Calculated properties

When an As atom (bonded to 3 H, and to Ni of the surface) of intact adsorbed AsH3 on clean (010)-oriented NiSi surface (Pnma convention, b shorter than a and c) (areal coverage of 0.89 per square nanometer) is calculated with RPBE ΔSCF on r2SCAN+rVV10 geometries (remark: its lab check passed, but had no case like this; the thin slab distorts; the surface is metastable, as it has a lower form; its calibration, in a metal, may not carry over; at best metastable, as a reacted form is lower), the As 3d5/2 core-level binding energy relative to EF (calibrated against one experimental peak) is 42.63 eV.
When an As atom (bonded to 3 Co of the surface) of reacted AsH3 (split into As (on Co) and 3 × H (on Co)) on clean Co(0001) surface (areal coverage of 1.19 per square nanometer) is calculated with RPBE ΔSCF on r2SCAN+rVV10 geometries (remark: its lab check passed, but had no case like this; its calibration, in a metal, may not carry over; other products may be lower), the As 3d5/2 core-level binding energy relative to EF (calibrated against one experimental peak) is 40.25 eV.
We ran PBEsol ΔSCF on r2SCAN+rVV10 geometries on an As atom (in AsH; bonded to H, and to 3 Mo of the surface) of reacted AsH3 (split into AsH (on Mo) and 2 × H (on Mo)) on Mo(110), with half a layer of O in threefold hollows (2×1) (coverage 0.89 per nm²) (remark: its lab check passed, but had no case like this; its calibration, in a metal, may not carry over; other products may be lower) and found that its As 3d5/2 core-level binding energy relative to EF (calibrated against one experimental peak) is 40.48 eV.
When an As atom (bonded to 3 H, and to Ru of the surface) of intact adsorbed AsH3 on bare Ru(0001) (coverage 0.99 per nm²) is calculated with RPBE ΔSCF on r2SCAN+rVV10 geometries (remark: its lab check passed, but had no case like this; its calibration, in a metal, may not carry over; at best metastable, as a reacted form is lower), the As 3d5/2 core-level binding energy relative to EF (calibrated against one experimental peak) is 42.44 eV.
We ran PBEsol ΔSCF on r2SCAN+rVV10 geometries on a surface As atom (bonded to 3 Ga, and to Hf of the adsorbate; 0.3 Å below the adsorbate-free surface's top heavy atom; one of 2 alike) beside the adsorbed product of the step Hf(NMe2)4 → Hf(NMe2)3* + NMe2* on bare GaAs (110) substrate (areal coverage of 0.74 per square nanometer) (remark: its lab check passed, but had no case like this; its calibration, in a metal, may not carry over; the product may have lower forms) and found that its As 3d5/2 binding energy (referenced to the vacuum level of the adsorbate-free surface, calibrated to one measured line) is 45.72 eV.
When an As atom (in AsH2; bonded to 2 H, and to 2 Ta of the surface) of reacted AsH3 (split into AsH2 (on Ta) and H (on Ta)) on distorted cubic TaN(100) without adsorbates (areal coverage of 0.65 per square nanometer) is calculated with r2SCAN ΔSCF on r2SCAN+rVV10 geometries (remark: its lab check passed, but had no case like this; the thin slab distorts; the surface is metastable, as it has a lower form; the slab is probably too thin, so it may be 0.4 eV off; its calibration, in a metal, may not carry over; other products may be lower), the As 3d5/2 core-level binding energy relative to EF (calibrated against one experimental peak) is 41.85 eV.
When an As atom (bonded to 4 W of the surface) of reacted AsH3 (split into As (on W) and 3 × H (on W)) on clean W(110) surface (areal coverage of 0.88 per square nanometer) is calculated with PBEsol ΔSCF on r2SCAN+rVV10 geometries (remark: its lab check passed, but had no case like this; its calibration, in a metal, may not carry over; other products may be lower), the As 3d5/2 core-level binding energy relative to EF (calibrated against one experimental peak) is 40.39 eV.
We ran HSE06 ΔSCF on r2SCAN+rVV10 geometries on a surface As atom (bonded to 2 Ga and In; 0.2 Å below the surface's top heavy atom; one of 3 alike) of bare In₀.₅Ga₀.₅As (110) substrate (remark: its lab check passed, but had no case like this; the alloy is an ordered stand-in; its calibration, in a metal, may not carry over) and found that its As 3d5/2 ionization potential (IP, relative to vacuum, aligned to one experimental line) is 45.33 eV.
We ran PBEsol ΔSCF on r2SCAN+rVV10 geometries on an As atom (bonded to 3 H, and to Rh of the surface) of intact adsorbed AsH3 on bare Rh(111) (coverage 1.01 per nm²) (remark: its lab check passed, but had no case like this; its calibration, in a metal, may not carry over; at best metastable, as a reacted form is lower) and found that its As 3d5/2 core-level binding energy relative to EF (calibrated against one experimental peak) is 42.36 eV.